DFT results

DFT (PBEsol) gives substitutional P on the Zn site in zinc-blende ZnTe (1 in every 16 substituted) a ΔE_sub of 3.4 eV.
vdW-DF2 gives N substituting for O in Ba2MgUO6 (Fm-3m) (1 in 18) (remark: doubtful: it includes the strain energy of another functional's geometry) a ΔE_sub of 5.7 eV.
TM predicts that substitutional Ba on the Sr site (8-fold site) in monoclinic distrontium silicate (1 in every 8 substituted) (remark: doubtful: it includes the strain energy of another functional's geometry) has a ΔE_sub of 0.4 eV.
AM05 gives substitutional Mg on the Ti site in Al6CuTi (P4/mmm, No. 123) (1 in every 4 substituted) (remark: doubtful: it includes the strain energy of another functional's geometry) a ΔE_sub of 1.5 eV.
DFT (r2SCAN) predicts that substitutional Sr on the Ba site in ZnLa2BaO5 (I4/mcm, No. 140) (1 in every 4 substituted) has a ΔE_sub of 0.3 eV.
MACE-MPA-0 (machine-learned potential) predicts that substitutional Fe on the vanadium site in VNb4TaN6 (R3, No. 146) (1 in every 4 substituted) has a ΔE_sub of 1.9 eV.
SevenNet-l3i5 (machine-learned potential) predicts that Ga substituting for In in HfRuRhIn (F-43m) (1 in 8) has a ΔE_sub of -0.3 eV.
hybrid DFT (HSE06) predicts that Sb substituting for P in CsVP2S7 (C2) (1 in 6) has a ΔE_sub of 2.1 eV.